DFT results

HSE06 predicts that KAlTe2 [I4/mcm] has a theoretical least direct gap of 2.54 eV.
r2SCAN+rVV10 gives Cl13 Cs3 Li2 Pb2 [C2] a density of 3.77 g/cm³ and a cohesive energy of 3.08 eV/atom.
r2SCAN+rVV10 gives Li2PdF4 [P21/c] a density-of-states mass of the holes of 6.47 mₑ, a holes' distance to the next band at their edge of 0.06 eV and a holes' least distance to the next band, among the states near their edge of 0.00 eV.
PBEsol gives a heavily arsenic-doped silicon layer (4×10²⁰ cm⁻³, starting thickness 20 nm) on gallium-doped material (1×10¹⁷ cm⁻³) after a 0.006 s hold at 1250 °C a drive-in of 2.85 nm, a sheet resistance of 291 Ω/sq, a slope at the junction of 0.318 nm/decade and an active dopant at the surface of 22.2 10¹⁹ cm⁻³.
HSE06 predicts that Nd4PO4I [Cmcm] (remark: 4f levels left out) has a theoretical band gap of 0.51 eV.
r2SCAN predicts that Cu: the Cu(111) surface with 1 Cl, 2 Cu and 1 S added, structure de6ef3 has an energy from the start of -0.70 eV.
PBE gives As1 Sc1 Te1 [Cmcm] a net magnetic moment of 0.00 μB per atom.
RPBE gives the (131) surface plane of Cu4 Mg1 Rh1 [Cmmm] an adsorption energy of C by RPBE of 2.53 eV.
r2SCAN predicts that N6 Nb3 Y1 [Cm] has a net magnetic moment of 0.00 μB per atom.
r2SCAN+rVV10 predicts that Ba1 Cd2 I6 [Cmmm] has a theoretical least direct gap of 2.17 eV.
r2SCAN gives FeB-type GdCu (remark: the magnetic order is undecided) a largest atomic moment of 7.28 μB, a magnetisation of 2.09 T, a size of the spin polarisation at Fermi level of 22 % and a lead of parallel spins over the best other order of 1 meV per magnetic atom.
r2SCAN predicts that As2 Ga1 Rb3 [Ibam] has a volume of 34.8 Å³ per atom.